Computed values

KNdBe4P4 (P-3m1), (0001) surface
functional: r2SCAN
work function: 1.3 eV

RbPd2 (Fd-3m), (111) surface
functional: r2SCAN+rVV10
work function: 2.2 eV

Au (Fm-3m), (110) surface
functional: r2SCAN
work function: 5.0 eV
measured: work function = 5.2 eV (fcc, single crystal, (110) face)

BaNi2Si2 (I4/mmm), (103) surface, no spin
functional: r2SCAN+rVV10
work function: 2.9 eV

CdGa4Te8 (P-42m), (001) surface
functional: r2SCAN
work function: 5.3 eV

CsY2Pb2 (I4/mmm), (001) surface
functional: PBE
work function: 2.5 eV

BaSrAgGe2 (Cmcm), (010) surface
functional: PBE
work function: 1.9 eV

LaAuAl3 (I4mm), (100) surface
functional: PBE
work function: 4.0 eV

TaGa3 (I4/mmm), (112) surface
functional: r2SCAN
work function: 4.4 eV

MgPt2Sb (Fm-3m), (111) surface
functional: r2SCAN
work function: 4.7 eV

Po (Pm-3m), (100) surface
functional: r2SCAN+rVV10
work function: 4.5 eV

Th3Sn2 (P4/mbm), (100) surface
functional: PBE
work function: 3.4 eV

SrNiSn2 (Cmcm), (001) surface, no spin
functional: PBE
work function: 3.7 eV

Zr2ReCu (Fm-3m), (111) surface
functional: r2SCAN+rVV10
work function: 3.5 eV

Ta5Si3As (P-1), (100) surface
functional: r2SCAN+rVV10
work function: 4.6 eV

U3Si (Pm-3m), (211) surface
functional: PBE
work function: 3.5 eV

Ba2Pd2Zn (C2/c), (100) surface
functional: r2SCAN
work function: 2.1 eV

LaCoSi3 (I4mm), (110) surface, no spin
functional: r2SCAN
work function: 3.9 eV

CsLi3Pt6 (P-62m), (0001) surface
functional: r2SCAN
work function: 1.0 eV

LaZrOs4 (P6_3mc), (10-10) surface
functional: PBE
work function: 3.1 eV

La2RuIr (I4/mmm), (112) surface
functional: r2SCAN+rVV10
work function: 3.0 eV

Mo (Im-3m), (310) surface
functional: PBE
work function: 3.9 eV
measured: work function = 4.13 eV ((310) face, relative to emitter average, field emission)

Sc2Ru (I4/mmm), (001) surface
functional: PBE
work function: 3.2 eV

ScAu4 (I4/m), (121) surface
functional: r2SCAN+rVV10
work function: 4.7 eV

CaAuAl (Pnma), (101) surface
functional: PBE
work function: 2.8 eV

Ir2AlB2 (I4/mmm), (103) surface
functional: PBE
work function: 5.0 eV

AcPt (Pm-3m), (110) surface
functional: PBE
work function: 2.6 eV

ThCoGa4 (Cmcm), (010) surface, no spin
functional: r2SCAN+rVV10
work function: 4.3 eV

CsCl-type AuCd, (110) surface
functional: r2SCAN
work function: 4.5 eV

fluorite-type LuH2 (Fm-3m), (111) surface
functional: PBE
work function: 3.0 eV

Heusler Ni2CuSb, (110) surface, no spin
functional: r2SCAN
work function: 4.7 eV

ThAs2 (Pnma), (100) surface
functional: r2SCAN+rVV10
work function: 4.2 eV